First-principles data

Within MACE-MPA-0 (machine-learned potential), LaHgHfSb3 [P21/m] (remark: without LO-TO splitting) is found to have an ω_max(Γ) of 136 1/cm.
Within GGA-PBEsol, RuCo5 [P-62m] is found to have a min. optical phonon freq. at Γ (imag. as negative) of 181.2 1/cm.
Within GGA-PBEsol, VWCu2 [Cmmm] (lattice parameters set to VWIr2 values) is found to have a resistivity ρ at 300 K of 35 μΩ cm.
Ca2PF [Pmmn] (under biaxial strain of +1% in the (001) plane) was studied in PBEsol+D3, where its min. optical phonon freq. at Γ (imag. as negative) equals 95.96 1/cm.
Within r²SCAN, Zn6S5Te [Cm] is found to have a min. optical phonon freq. at Γ (imag. as negative) of 48.89 1/cm.
SnAgGe [F-43m] (lattice parameters set to SnPtGe values) was studied in HSE12s (remark: doubtful), where its average Fermi velocity equals 10.19 10⁵ m/s.
IrCu8 [I4/mmm] (+1.5% uniaxial strain along [110]) was studied in HSE, where its volume per atom equals 12 Å3/atom.
Within rVV10, CS2 [Pa-3] is found to have a min. optical phonon freq. at Γ (imag. as negative) of 40.68 1/cm.
ordered Ba0.5Sr0.5O2 [Cmmm] was studied in PBEsol+D3, where its electron band mass equals 0.56 m₀.
CsRbK2OI2 [I4mm] was studied in GGA-PBEsol, where its volume per atom equals 38 Å3/atom.
Within HSE, AuCuGa4 [P4/mmm] (remark: doubtful: it includes the strain energy of another functional's geometry) is found to have an E_f of -0.2 eV/atom.
MgRh2Ga [Fm-3m] was studied in r2SCAN+SOC, where its density of states within about 0.2 eV of the Fermi energy equals 0.276 states/eV per atom and its average Fermi velocity equals 8.101 10⁵ m/s.
Within LDA, Zn3WN4 [I-42m] (under biaxial strain of -3% in the (100) plane) is found to have an elastic strain energy of 13.42 meV atom⁻¹ and a mean biaxial stress (tension positive) of -6.186 GPa.
Within PET-MAD-S 1.6 (machine-learned potential), NbAs [I41md] (+5.4% shear deformation between [100] and [001]) is found to have an elastic strain energy of 14.54 meV atom⁻¹ and a shear stress τ of 5.052 GPa.
Within GGA-PBEsol, CaSn2 [P-3m1] is found to have a lattice parameter a of 4.474 Å, a lattice parameter c of 5.079 Å, a density of 5.233 g/cm^3, an average nearest-neighbour interatomic distance of 2.993 Å and an average nearest-neighbor distance around Ca (CN = 6) of 3.203 Å.
Within GGA-PBEsol, BaCaCuAl [R3m] (lattice parameters set to BaCaCuGa values) is found to have a resistivity ρ at 300 K of 71 μΩ cm.